Simulation summary

At the LAK on r²SCAN geometries level, an O atom (bonded to 1 Ga and 3 Zn; 3.93 Å from the defect) at interstitial H (charge -1; as a hydroxyl; nearest metals Zn at 2.4 Å, Zn at 2.5 Å, Ga at 2.6 Å, Zn at 2.7 Å and Ga at 3.2 Å) in amorphous gallium zinc oxide with an atomic Ga:Zn ratio of 1:2 (remark: such values missed their lab check; a learned potential made the glass; the structure isn't a minimum in HSE06; metals trap two of the electrons, and in HSE06 such forms are almost never as stable as charge +1; includes a lasting rearrangement of the glass) shows a ¹⁷O quadrupole coupling C_Q (eQV_zz/h) of -2.77 MHz.
According to DFT-r2SCAN, an O atom (bonded to 3 In at 2.04 to 2.19 Å) in amorphous indium gallium oxide with an atomic In:Ga ratio of 3:1 (quenched structure 7, no defects) (remark: such values missed their lab check; a learned potential made the glass) has a ¹⁷O quadrupole coupling C_Q (eQV_zz/h) of 4.80 MHz and a quadrupole asymmetry parameter η of 0.47.
According to DFT-r2SCAN, an O atom (bonded to 2 Ga and 1 Zn; 3.20 Å from the defect) (the higher in coupling of 2 such) at an O vacancy (charge 0; the missing O was bonded to 2 Ga and 1 Zn; nearest metals Zn at 1.6 Å, Ga at 1.7 Å, Ga at 1.7 Å, Ga at 3.2 Å and Ga at 3.7 Å) in amorphous gallium zinc oxide with an atomic Ga:Zn ratio of 5:1 (remark: such values missed their lab check; a learned potential made the glass) has a ¹⁷O quadrupole coupling C_Q (eQV_zz/h) of 5.04 MHz and a quadrupole asymmetry parameter η of 0.78.
According to HSE06 on r²SCAN geometries, an O atom (bonded to 3 Ga at 1.85 to 1.91 Å) (the lower in coupling of 2 such) in amorphous indium gallium oxide with an atomic In:Ga ratio of 1:5 (quenched structure 5, no defects) (remark: such values missed their lab check; a learned potential made the glass) has a ¹⁷O quadrupole coupling C_Q (eQV_zz/h) of 6.07 MHz.
At the LAK on r²SCAN geometries level, an O atom (bonded to 1 In and 2 Ga; 2.51 Å from the defect) at an O vacancy holding two H (charge +2; as one H on metal and a hydroxyl; the missing O was bonded to 2 Ga and 1 Zn; nearest metals Ga at 1.8 Å, Ga at 1.9 Å, Zn at 2.6 Å, Ga at 2.9 Å and Ga at 3.7 Å) in amorphous indium gallium zinc oxide with an atomic ratio of In:Ga:Zn = 1:4:1 (remark: such values missed their lab check; a learned potential made the glass) shows a ¹⁷O quadrupole coupling C_Q (eQV_zz/h) of 5.21 MHz.
At the LAK on r²SCAN geometries level, an O atom (bonded to 1 In and 2 Ga; 2.34 Å from the defect) at interstitial H (charge +1; as a hydroxyl; nearest metals In at 2.5 Å, In at 2.7 Å, Ga at 2.7 Å, In at 2.7 Å and In at 2.9 Å) in amorphous In-Ga oxide (In:Ga = 2:1) (remark: such values missed their lab check; a learned potential made the glass) shows a ¹⁷O quadrupole coupling C_Q (eQV_zz/h) of 2.73 MHz.
According to LAK on r²SCAN geometries, an O atom (bonded to 4 Zn; 3.44 Å from the defect) at an O vacancy (charge 0; the missing O was bonded to 1 In, 2 Ga and 1 Zn; nearest metals In at 1.6 Å, Ga at 2.0 Å, Zn at 2.1 Å, Ga at 2.2 Å and Zn at 3.6 Å) in amorphous indium gallium zinc oxide with an atomic ratio of In:Ga:Zn = 1:3:2 (remark: such values missed their lab check; a learned potential made the glass) has a ¹⁷O quadrupole coupling C_Q (eQV_zz/h) of -2.07 MHz.
At the HSE06 on r²SCAN geometries level, an O atom (bonded to 2 In and 2 Zn; 3.98 Å from the defect) at an O vacancy with one H 3.1 Å away (charge -1; as H on metal; the missing O was bonded to 1 In, 2 Ga and 1 Zn; the metals nearest to the vacant site are Zn at 1.6 Å, In at 2.0 Å, Ga at 2.3 Å, In at 3.2 Å and Ga at 3.4 Å) in low-density a-InGaZnO₄ (ρ = 5.24 g/cm³) (remark: such values missed their lab check; a learned potential made the glass; it may ionize in a larger cell; metals trap two of the electrons, and in HSE06 such forms are almost never as stable as charge +1) shows a ¹⁷O quadrupole coupling C_Q (eQV_zz/h) of 3.24 MHz.
At the DFT-r2SCAN level, an O atom (bonded to 3 In; 3.18 Å from the defect) at interstitial H (charge +1; as a hydroxyl; nearest metals In at 2.6 Å, In at 2.8 Å, In at 2.9 Å, In at 2.9 Å and In at 3.1 Å) in amorphous indium zinc oxide with an atomic In:Zn ratio of 5:1 (remark: such values missed their lab check; a learned potential made the glass) shows a ¹⁷O quadrupole coupling C_Q (eQV_zz/h) of 4.95 MHz and a quadrupole asymmetry parameter η of 0.50.
According to HSE06 on r²SCAN geometries, an O atom (bonded to 4 In; 2.79 Å from the defect) at an O vacancy holding two H (charge +2; as one H on metal and a hydroxyl; the missing O was bonded to 4 In; nearest metals In at 2.1 Å, In at 2.3 Å, In at 2.3 Å, In at 2.7 Å and Zn at 3.7 Å) in amorphous indium zinc oxide with an atomic In:Zn ratio of 2:1 (remark: such values missed their lab check; a learned potential made the glass) has a ¹⁷O quadrupole coupling C_Q (eQV_zz/h) of 3.35 MHz.
According to HSE06 on r²SCAN geometries, an O atom (bonded to 1 In and 2 Ga at 1.81 to 2.06 Å) in amorphous indium gallium oxide with an atomic In:Ga ratio of 1:2 (quenched structure 7, no defects) (remark: such values missed their lab check; a learned potential made the glass) has a ¹⁷O quadrupole coupling C_Q (eQV_zz/h) of 5.58 MHz.
At the DFT-r2SCAN level, an O atom (bonded to 1 In, 1 Ga and 1 Zn; 3.43 Å from the defect) at an O vacancy (charge +2; the missing O was bonded to 1 In and 2 Ga; nearest metals Ga at 2.4 Å, In at 2.5 Å, Ga at 3.4 Å, In at 3.4 Å and Ga at 3.4 Å) in amorphous In-Ga-Zn oxide (In:Ga:Zn = 2:3:1) (remark: such values missed their lab check; a learned potential made the glass; includes a lasting rearrangement of the glass) shows a ¹⁷O quadrupole coupling C_Q (eQV_zz/h) of 4.75 MHz and a quadrupole asymmetry parameter η of 0.11.
According to HSE06 on r²SCAN geometries, an O atom (bonded to 2 In and 1 Ga; 3.44 Å from the defect) at interstitial H (charge -1; as a hydroxyl; nearest metals Zn at 2.5 Å, Zn at 2.6 Å, Ga at 2.7 Å, In at 2.7 Å and In at 2.8 Å) in amorphous In-Ga-Zn oxide (In:Ga:Zn = 5:1:6) (remark: such values missed their lab check; a learned potential made the glass; it may ionize in a larger cell; metals trap two of the electrons, and in HSE06 such forms are almost never as stable as charge +1; includes a lasting rearrangement of the glass) has a ¹⁷O quadrupole coupling C_Q (eQV_zz/h) of 5.00 MHz.
At the LAK on r²SCAN geometries level, an O atom (bonded to 1 In, 1 Ga and 1 Zn; 3.43 Å from the defect) at an O vacancy (charge 0; the missing O was bonded to 1 In and 2 Ga; nearest metals Ga at 1.5 Å, Ga at 1.7 Å, In at 2.7 Å, Ga at 3.3 Å and Zn at 3.6 Å) in amorphous indium gallium zinc oxide with an atomic ratio of In:Ga:Zn = 3:2:1 (remark: such values missed their lab check; a learned potential made the glass) shows a ¹⁷O quadrupole coupling C_Q (eQV_zz/h) of 3.90 MHz.
According to LAK on r²SCAN geometries, an O atom (bonded to 3 In and 1 Ga; 3.84 Å from the defect) at interstitial H (charge -1; as H on metal; nearest metals Zn at 1.9 Å, In at 1.9 Å, In at 2.1 Å, In at 3.1 Å and In at 3.2 Å) in amorphous indium gallium zinc oxide with an atomic ratio of In:Ga:Zn = 3:1:1 (remark: such values missed their lab check; a learned potential made the glass; usually not the lowest form at this charge; includes a lasting rearrangement of the glass) has a ¹⁷O quadrupole coupling C_Q (eQV_zz/h) of 2.51 MHz.
According to DFT-r2SCAN, an O atom (bonded to 3 Ga; 2.60 Å from the defect) at an O vacancy holding one H (charge +1; as H on metal; the missing O was bonded to 2 Ga and 1 Zn; nearest metals Ga at 1.7 Å, Zn at 1.8 Å, Ga at 3.0 Å, Zn at 3.3 Å and Ga at 3.5 Å) in amorphous gallium zinc oxide with an atomic Ga:Zn ratio of 2:1 (remark: such values missed their lab check; a learned potential made the glass) has a ¹⁷O quadrupole coupling C_Q (eQV_zz/h) of 4.92 MHz and a quadrupole asymmetry parameter η of 0.59.